First-principles data

| Formula | Symmetry | System | Functional | Result |
|---|---|---|---|---|
| orthorhombic Tl3NbO4 | Imm2, #44 | - | DFT (PBEsol) | electron effective mass 0.74 m_e |
| hexagonal Zn4InGaO7 | P63/mmc, #194 | (0001) biaxial strain, ε = +2.4% | r2SCAN+D3(BJ) | ε∞ (isotropic average) 4.212; n∞ (orientational average) 2.052 |
| BaSr3Cl4I4 | I4mm | - | DFT (PBEsol) | lowest optical-branch frequency at the BZ center (negative for an imaginary mode) 16.40 cm⁻¹; ε∞ (isotropic average) 3.636; n∞ (orientational average) 1.907; extraordinary minus ordinary refractive index -0.061 |
| orthorhombic WPt2 | Immm, #71 | - | OFR2 | density of states within about 0.2 eV of the Fermi energy 0.559 states/eV per atom; average Fermi velocity 5.566 10⁵ m/s |
| monoclinic CoNi2Pt3Cu6 | C2/m, #12 | - | SevenNet-0 (machine-learned potential) | atomic volume 12.9 Å3/atom |
| tetragonal Ni5SiP | P4/mmm, #123 | - | DFT (PBEsol) | density of states within about 0.2 eV of the Fermi energy 0.575 states/eV per atom; VRH shear modulus G 88.52 GPa; Hill-averaged Young's modulus 235.1 GPa; C11 335.2 GPa; C12 157.3 GPa; C13 187.2 GPa |
| tetragonal Na2Fe2OTe2 | I4/mmm, #139 | - | DFT (LDA) | density of states within about 0.2 eV of the Fermi energy 0.854 states/eV per atom; spin polarization near the Fermi level -34.75 %; maximum site-projected spin moment 3.258 μ_B |
| AgBaAs | P-6m2 | - | PET-OMAD-S (machine-learned potential) | VRH shear modulus G 26.64 GPa; Hill-averaged Young's modulus 67.64 GPa; C11 106.0 GPa; C12 40.61 GPa; C13 23.15 GPa; C33 69.50 GPa |